Simulation summary

Q: What does HSE06 give for TlOsS2O8 (C2/m)?
A: The largest unsigned sphere-projected magnetic moment among osmium sites is 0.55 μ_B.